Computed values

| formula | symmetry | functional | harmonic average of the effective mass of holes over crystal directions [m₀] | Voigt–Reuss–Hill shear modulus [GPa] | Young's modulus (Voigt–Reuss–Hill average) [GPa] | second-order elastic constant C11 [GPa] | second-order elastic constant C12 [GPa] |
|---|---|---|---|---|---|---|---|
| Al6As5Sb | P3m1 | DFT (PBEsol) | 0.279 | 35.99 | 91.79 | 120.8 | 46.75 |
| BaSrAuAs (barium strontium gold arsenide) | F-43m, No. 216 | DFT (r2SCAN) | 0.244 | 23.40 | 59.33 | 91.05 | 18.25 |